## Nb<sub>2</sub>Ru<sub>5</sub>Ir (Pbam)
DFT-r2SCAN results
ΔH<sub>f</sub>: -0.25 eV/atom

## Ba<sub>2</sub>ZnO<sub>3</sub> (C2/c)
DFT-r2SCAN results
pressure derivative of the band gap: 47.3 meV/GPa
calculated derivative of the band gap with respect to ln V: -3.83 eV
calculated change in the smallest direct energy gap per unit volumetric strain: -3.95 eV
bulk modulus: 80.9 GPa